crystal  theory  E_vac − E_F [eV]
T2-V₅SiB₂(001)  DFT-r2SCAN  4.7